Calculated properties

[HSE06 hybrid DFT] orthorhombic Bi1 Mo1 N3 in Cmcm: lowest optical phonon frequency at Γ (imaginary shown as negative) = -36.60 1/cm
[optB88-vdW] orthorhombic Ca3 O4 Zn1 in Cmmm: lowest optical phonon frequency at Γ (imaginary shown as negative) = 35.66 1/cm
[Hartree-Fock] rhombohedral Fe1 Li1 O6 Sn2 in R3 (remark: not the ground state): lowest optical phonon frequency at Γ (imaginary shown as negative) = 165.1 1/cm
[DFT (PBEsol)] cubic In2 N1 Ti6 in Fm3̄m: lowest optical phonon frequency at Γ (imaginary shown as negative) = 76.89 1/cm
[DFT (PBEsol)] monoclinic Cd2 Hg2 S5 Zn1 in Cm: lowest optical phonon frequency at Γ (imaginary shown as negative) = 25.61 1/cm
[DFT (PBEsol)] orthorhombic Al2 In2 P1 Sb3 in Pmm2: lowest optical phonon frequency at Γ (imaginary shown as negative) = 39.43 1/cm, isotropic average of the lattice thermal conductivity tensor at 300 K = 10.14 W/(m K), mean κ_lat of the monoisotopic crystal at T = 300 K = 10.19 W/(m K)
[PET-OMat-S (machine-learned potential)] orthorhombic Hg1 Pb3 S2 Se2 in Pmm2: lowest optical phonon frequency at Γ (imaginary shown as negative) = -52.30 1/cm
[r2SCAN meta-GGA] trigonal Bi1 Cs1 H1 Y1 in P3m1, fixed CsInBiH cell: lowest optical phonon frequency at Γ (imaginary shown as negative) = 54.43 1/cm, average high-frequency dielectric constant = 5.785, direction-averaged n(0) = 2.405, optical anisotropy Δn (n_e − n_o) = -0.341
[HSE06 hybrid DFT] rhombohedral Cu1 Ge1 Sb1 Te1 in R3m: lowest optical phonon frequency at Γ (imaginary shown as negative) = 42.67 1/cm
[DFT (PBEsol)] orthorhombic As1 Mg1 P1 Pb1 in I2₁2₁2₁: lowest optical phonon frequency at Γ (imaginary shown as negative) = 48.96 1/cm
[r2SCAN meta-GGA] In2Al3AsBi4 in R3m: lowest optical phonon frequency at Γ (imaginary shown as negative) = 21.97 1/cm
[r2SCAN meta-GGA] Ta4NbW in C2/m, +1.6% biaxial strain in the (010) plane: lowest optical phonon frequency at Γ (imaginary shown as negative) = 105.3 1/cm